DFT results

Ni3 supported on H-capped Si(111), with a single H atom per top-layer Si atom, most stable structure found, including reactions with the surface
functional: rev-vdW-DF2
remark: the same calculation in r2SCAN+rVV10 missed its lab check; it reacts with the surface, and a lower structure may well be missing; the program warned about an electronic state
mean adsorption energy per atom relative to free atoms (positive = exothermic): 4.06 eV